First-principles data

dysprosium aluminum germanide DyAlGe (Cmcm, no. 63) | phonons alone in PBEsol, at 300 K | 300 K mean free path of conduction electrons: 11.7 nm
RhSn (P213) | the Boltzmann equation for a metal (on r2SCAN's electron-phonon coupling, with PBEsol's spin-orbit correction) | 300 K mean free path of conduction electrons: 11.3 nm | phonon-limited electrical resistivity at 300 K: 51.31 uOhm cm | r2SCAN resistivity of a square wire of width 8 nm at 300 K, including any spin-orbit correction: 112.8 uOhm cm | electron Drude lifetime τ_D at T = 300 K from r2SCAN, with spin–orbit correction if any: 29.1 fs | maximum-to-minimum directional resistivity ratio from r2SCAN with any spin-orbit coupling correction: 1.00 | r2SCAN electron-phonon resistivity at 300 K in the lowest-resistivity direction, including any SOC correction: 51.31 uOhm cm
B3CNb3 (Cmcm, no. 63) | phonons alone in PBEsol, at 300 K | 300 K mean free path of conduction electrons: 9.1 nm
ZrW2 (Fd-3m) | the Boltzmann equation for a metal (on r2SCAN's electron-phonon coupling, with PBEsol's spin-orbit correction) | 300 K mean free path of conduction electrons: 15.0 nm | phonon-limited electrical resistivity at 300 K: 12.01 uOhm cm | r2SCAN resistivity of a square wire of width 8 nm at 300 K, including any spin-orbit correction: 31.3 uOhm cm | electron Drude lifetime τ_D at T = 300 K from r2SCAN, with spin–orbit correction if any: 20.2 fs | maximum-to-minimum directional resistivity ratio from r2SCAN with any spin-orbit coupling correction: 1.00 | r2SCAN electron-phonon resistivity at 300 K in the lowest-resistivity direction, including any SOC correction: 12.01 uOhm cm
hafnium zirconium nitride HfZr3N4 (P-3m1, no. 164) | phonons alone in PBEsol, at 300 K | 300 K mean free path of conduction electrons: 20.0 nm
barium indium germanide Ba2In7Ge (P-4m2, no. 115) | phonons alone in PBEsol, at 300 K | 300 K mean free path of conduction electrons: 7.7 nm
Hf2ZrO (Cc) | phonons alone in r2SCAN, at 300 K | 300 K mean free path of conduction electrons: 7.2 nm
intermetallic SrNiAl4 (Pmma, no. 51) | phonons alone in PBEsol, at 300 K | 300 K mean free path of conduction electrons: 12.1 nm
CInNb2 MAX phase | phonons alone in r2SCAN, at 300 K | 300 K mean free path of conduction electrons: 6.6 nm | phonon-limited electrical resistivity at 300 K: 24.16 uOhm cm
scandium gallium oxide Sc3GaO (Pm-3m, no. 221) | phonons alone in PBEsol, at 300 K | 300 K mean free path of conduction electrons: 5.6 nm
indium selenide In3Se4 (R-3m, no. 166) | phonons alone in PBEsol, at 300 K | 300 K mean free path of conduction electrons: 7.9 nm
tantalum antimonide Ta3Sb (Pm-3n, no. 223) | the Boltzmann equation for a metal (on r2SCAN's electron-phonon coupling, with PBEsol's spin-orbit correction) | 300 K mean free path of conduction electrons: 5.0 nm | phonon-limited electrical resistivity at 300 K: 100.42 uOhm cm | r2SCAN resistivity of a square wire of width 8 nm at 300 K, including any spin-orbit correction: 135.0 uOhm cm | electron Drude lifetime τ_D at T = 300 K from r2SCAN, with spin–orbit correction if any: 14.1 fs | maximum-to-minimum directional resistivity ratio from r2SCAN with any spin-orbit coupling correction: 1.00 | r2SCAN electron-phonon resistivity at 300 K in the lowest-resistivity direction, including any SOC correction: 100.42 uOhm cm
rock-salt CZr | phonons alone in PBEsol, at 300 K | 300 K mean free path of conduction electrons: 22.2 nm
cubic Laves phase LaNi2 | phonons alone in PBEsol, at 300 K | 300 K mean free path of conduction electrons: 5.3 nm